Compound & Symmetry & System & Functional & VBM depth below vacuum [eV] \\
\hline
Hg2Cd2ZnTe5 & Cm & (010) surface & r2SCAN+rVV10 & 5.29 \\
ZrTaN3 & Pnma & (1 1 0) facet & r2SCAN & 6.00 \\
MgCdZn2Te4 & I-42m & (102) surface & r2SCAN & 5.62 \\
NaP5 & Pnma & (1 1 0) facet & r2SCAN & 5.06 \\
K2BaF4 & I41/amd & (100) surface & r2SCAN & 6.18 \\
BeAl2SiN4 & Pc & (0 1 0) facet & r2SCAN & 5.75 \\
Bi3SbO7 & P-1 & (1 1 0) facet & r2SCAN+rVV10 & 4.93 \\
alpha-MnMoO4 & - & (1 1 0) facet & r2SCAN & 5.36 \\